DFT-r2SCAN run on CaMgLa4S6 [P2/m] finished: mean distance from S to its 6 nearest neighbours = 2.885 Å
DFT (LDA) run on trigonal Y2GeCl2 [No. 164], two-dimensional (2D) nanosheet, 2L finished: ionization energy = 4.73 eV